| Crystal | Symmetry | System | Functional | Remark | Result | experiment |
|---|---|---|---|---|---|---|
| tetragonal Au<sub>4</sub>Cu | I4/mmm, tetragonal | Pt atom occupying an Au lattice site (PtAu) (next to 8 Au and 4 Cu), on 1 of 20 sublattice sites | r²SCAN+SOC | doubtful: the k-mesh, or the interpolation on it, may be too coarse | mean density of states in a window of roughly ±0.4 eV centred on E<sub>F</sub> 0.267 states/eV per atom | - |
| monoclinic Pb<sub>2</sub>As<sub>3</sub>O<sub>6</sub>Br | P2<sub>1</sub>/m, monoclinic | Te atom occupying a Br lattice site (TeBr), on 1 of 4 sublattice sites | DFT-PBEsol | - | total spin moment per cell 1 Bohr magnetons; maximum local spin moment 0.499 Bohr magnetons | - |
| rhombohedral NaClF<sub>2</sub>(10-10) slab | R-3m, rhombohedral | 8.6 Å thick film | DFT-PBEsol | - | average nearest-neighbor distance ⟨d<sub>NN</sub>⟩ 1.942 Å; film thickness (nucleus to nucleus) 8.524 Å; shortest interatomic contact 1.783 Å | - |
| Be4B | P4/nmm | (100) surface, 6.7 Å film | DFT-r2SCAN | - | mean density of states in a window of roughly ±0.2 eV centred on E<sub>F</sub> 0.172 states/eV per atom | - |
| Ta5AlSi2 | Fmmm | Sn substituting for Al, 1 in 4 | rMS-RPBEl | - | mean density of states in a window of roughly ±0.4 eV centred on E<sub>F</sub> 0.295 states/eV per atom | - |
| cubic Ca<sub>3</sub>GaO | Pm-3m, cubic | - | DFT-r2SCAN | - | a-axis lattice constant 4.770 Å | - |
| orthorhombic HfPt<sub>3</sub>Pd<sub>4</sub>(010) slab | Immm, orthorhombic | 4.0 Å thick film | DFT-HSE06 | doubtful: it includes the strain energy of another functional's geometry | surface formation energy 1.8 J m-2 | - |
| tetragonal La<sub>2</sub>Sc<sub>2</sub>Ge<sub>2</sub>N(100) slab | I4/mmm, tetragonal | 8.7 Å thick film | DFT-r2SCAN | - | mean density of states in a window of roughly ±0.2 eV centred on E<sub>F</sub> 0.568 states/eV per atom | - |
| trigonal NiZn<sub>2</sub>Al<sub>6</sub> | P31m, trigonal | neutral Al vacancy (VAl) (4-fold site), supercell of 27 atoms | DFT-HSE06 | - | mean density of states in a window of roughly ±0.4 eV centred on E<sub>F</sub> 0.315 states/eV per atom | - |
| InHBr | C2/m | (001) surface, 13.4 Å film | MVS | - | theoretical lowest direct band-gap energy E<sub>dir</sub> 2.709 eV | - |
| tetragonal Cu<sub>3</sub>AsS<sub>4</sub> | I-42m, tetragonal | Al atom occupying a Cu lattice site (AlCu) (site 1 of 2), on 1 of 12 sublattice sites | DFT-r2SCAN | - | energy of substitution -1.1 eV | - |
| orthorhombic Ti<sub>3</sub>NbNiCu<sub>3</sub> | Pmm2, orthorhombic | - | DFT-r2SCAN | - | density 7.119 g/cm³; average nearest-neighbor distance ⟨d<sub>NN</sub>⟩ 2.556 Å; a-axis lattice constant 3.094 Å; b-axis length 6.204 Å; c-axis length 5.903 Å; mean Ti–neighbor distance (14 nearest neighbors) 2.854 Å | - |
| SrTa2O6 | P4/mmm | Nb substituting for Ta, 1 in 8 | DFT-HSE06 | - | theoretical largest spacing between adjacent energy levels near the Fermi level 3.409 eV; theoretical HOMO-LUMO energy gap ΔE<sub>HL</sub> 3.409 eV | undoped SrTa2O6 (orthorhombic, Pnma): band gap = 4.4 eV |
| CsRbCaCl<sub>4</sub> | - | (100)-cut slab, t ≈ 8 Å, outermost Ca atoms replaced with Ba | HSEsol | - | theoretical band gap 5.7 eV | - |
| trigonal SnBiSe | P3m1, trigonal | - | DFT-HSE06 | - | theoretical band gap 0.2 eV | - |
| hexagonal Rh<sub>3</sub>Cu(11-20) slab | P-6m2, hexagonal | 6.7 Å thick film | DFT-HSE06 | - | theoretical band gap 0.0 eV | - |